Simulation summary

TlAgHg2Te4(102) in I-42m; r2SCAN+rVV10; surface formation energy: 0.31 J m-2
LaMnSbTe(100) in P4/nmm; r2SCAN+rVV10; surface formation energy: 0.75 J m-2
MnNi3Al4(10-11) in R-3m; r2SCAN meta-GGA; surface formation energy: 1.66 J m-2
In13P11S3(10-10) in P3; r2SCAN meta-GGA (remark: may be polar); surface formation energy: 0.76 J m-2
Hf2Mn3Si(21-30) in P6_3/mmc; r2SCAN meta-GGA; surface formation energy: 2.22 J m-2
La4GdO7 in R-3m, (0001) surface; r2SCAN meta-GGA; surface formation energy: 0.42 J m-2
La2Tc2O7(111) in Fd-3m; r2SCAN meta-GGA (remark: may be polar); surface formation energy: 1.20 J m-2
Mn2Ir(118) in I4_1/amd; r2SCAN meta-GGA; surface formation energy: 2.19 J m-2
IrAl2(331) in Fm-3m; r2SCAN meta-GGA; surface formation energy: 1.54 J m-2
KTlBr4(120) in P2_12_12_1; r2SCAN+rVV10; surface formation energy: 0.24 J m-2
MnAl3N4 in P-4m2, (102) surface; r2SCAN meta-GGA; surface formation energy: 2.48 J m-2
LaYO3(010) in Cm; r2SCAN meta-GGA; surface formation energy: 1.25 J m-2
Hf6WSb2(11-21) in P-62m; r2SCAN meta-GGA; surface formation energy: 1.66 J m-2
Fe4AlGeO8(110) in P2_13; r2SCAN meta-GGA (remark: may be polar); surface formation energy: 1.39 J m-2
Lu2Ta3ReRu8OsSn5(115) in Pmm2; r2SCAN meta-GGA; surface formation energy: 1.91 J m-2
Fe6Ga2B(012) in Pnnm; r2SCAN meta-GGA; surface formation energy: 1.79 J m-2
HfFeNi4(211) in F-43m; r2SCAN meta-GGA; surface formation energy: 2.39 J m-2
BiVTcO6(10-1) in P1; r2SCAN meta-GGA; surface formation energy: 0.64 J m-2
orthorhombic BaCu2S2(012); r2SCAN meta-GGA; surface formation energy: 0.56 J m-2
CuNb2Br2F12 in P-1, (010) surface; r2SCAN+rVV10; surface formation energy: 0.16 J m-2
Pa2ZnSi2 in P4/mbm, (210) surface; r2SCAN meta-GGA; surface formation energy: 1.46 J m-2
YMn2SnSi(105) in I4mm; r2SCAN meta-GGA; surface formation energy: 1.15 J m-2
LaCuRe2O6(0001) in R32; r2SCAN meta-GGA (remark: may be polar); surface formation energy: 1.11 J m-2
Ni2SiO4 in Fd-3m, (311) surface; r2SCAN+U; surface formation energy: 1.96 J m-2
SrCa2LaNiFeNb2O12(010) in Cc; r2SCAN meta-GGA; surface formation energy: 1.56 J m-2
K2CaY2Te5 in R3m, (11-20) surface; r2SCAN+rVV10; surface formation energy: 0.65 J m-2
Nb2VMn3 in R-3m, (12-32) surface; r2SCAN meta-GGA; surface formation energy: 2.52 J m-2
Fe3Si4B in I4/mcm, (103) surface; r2SCAN meta-GGA; surface formation energy: 1.06 J m-2
GaAsSe in Pbam, (100) surface; r2SCAN meta-GGA; surface formation energy: 0.04 J m-2
Cd2(SeO3)(SeO4) in Cm, (010)-oriented surface; r2SCAN meta-GGA; surface formation energy: 0.47 J m-2
RaTl2GePo4(100) in P-42_1c; r2SCAN meta-GGA; surface formation energy: 0.21 J m-2
Ni5SbSe2 in I4/mmm, (001) surface, no spin; r2SCAN meta-GGA; surface formation energy: 0.07 J m-2